| Compound | System | Theory | Remark | ¹⁷O isotropic hfcc [MHz] | ¹⁷O hyperfine principal value (smallest in magnitude) [MHz] | Principal ¹⁷O HFCC (middle in magnitude) [MHz] | Largest-magnitude principal component of the oxygen-17 hyperfine interaction [MHz] |
|---|---|---|---|---|---|---|---|
| InGaZnO4 (amorphous, quench rate = 3 K/ps) | O atom (neighbours Ga at 1.97 Å (which has 5 O), In at 2.14 Å (4 O), In at 2.24 Å (6 O), In at 2.42 Å (5 O); 4.18 Å from the defect) at an O vacancy holding one H (charge 0; as H on metal; the missing O was bonded to 2 In, 1 Ga and 1 Zn; nearest metals In at 1.6 Å, Ga at 2.3 Å, Zn at 2.3 Å, In at 2.4 Å and Ga at 3.4 Å) | r²SCAN | not checked against measurements; a learned potential made the glass; it may ionize in a larger cell; this form is never the stable one in HSE06 | -44.5 | -35.6 | -35.7 | -62.1 |